{"formula": "Bi2O3", "sg": "Pccn", "xc": "HSE06", "magnetic moment [μ_B/atom]": 0.00}
{"formula": "Ca2La3Ag3MgF18", "sg": "P1, no. 1", "case": "spin-unpolarized", "xc": "PBE0", "volume per atom [A^3/atom]": 14.1}
{"formula": "ordered Mg0.25Hg0.75Te", "sg": "I-42m, no. 121", "xc": "r2SCAN+rVV10", "E_form [eV atom⁻¹]": -0.36}
{"formula": "Ta2PdSe4S2", "sg": "C2/m, no. 12", "xc": "r2SCAN+rVV10", "volume per atom [A^3/atom]": 21.2}
{"formula": "Mg2ZnP2", "sg": "P3m1, no. 156", "case": "H interstitial defect", "xc": "the study of a defect (r2SCAN, against HSE06's band edges)", "formation energy of the defect with the Fermi level at mid-gap, under growth conditions that favour it [eV]": 1.49}
{"formula": "Y36W5TeO72", "sg": "P-1", "xc": "r2SCAN", "volume per atom [A^3/atom]": 13.5}
{"formula": "ordered Mg0.25Zn0.75Te", "sg": "I-42m, no. 121", "xc": "HSE06+D3", "magnetic moment [μ_B/atom]": 0.00}
{"formula": "La3Ga5O12", "sg": "Ia-3d, no. 230", "xc": "r2SCAN", "volume per atom [A^3/atom]": 12.7}
{"formula": "Cu3As(111) slab", "sg": "Pm-3m, no. 221", "xc": "BEEF-vdW, on RPBE's structures", "BEEF-vdW sulfur adsorption energy E_ads [eV]": -0.91}
{"formula": "Y5Zn2Bi", "sg": "I4/mcm, no. 140", "xc": "r2SCAN+rVV10", "volume per atom [A^3/atom]": 26.5}
{"formula": "scheelite-type BaWO4(001) slab", "xc": "r2SCAN+rVV10", "γ_surf [J/m2]": 0.57}
{"formula": "C6H6ON2S2", "sg": "P21, no. 4", "xc": "r2SCAN+rVV10", "B0 [GPa]": 13}
{"formula": "ordered AgIn0.5Ga0.5S2", "sg": "I-4, no. 82", "xc": "r2SCAN+rVV10", "calculated direct band gap [eV]": 1.15}
{"formula": "CuIn2Se4", "sg": "I-4, no. 82", "xc": "r2SCAN+rVV10", "calculated E_gap [eV]": 0.00}
{"formula": "ZnIn4P4S", "sg": "R3m", "case": "interstitial I", "xc": "the study of a defect (r2SCAN, against HSE06's band edges)", "formation energy of the defect with the Fermi level at mid-gap, under growth conditions that favour it [eV]": 2.87, "ΔEf of the interstitial (EF at mid-gap, μ of the pure element) [eV]": 1.81}
{"formula": "BeCdSi2P4", "sg": "I-42m", "xc": "HSE06", "calculated direct band gap [eV]": 1.46}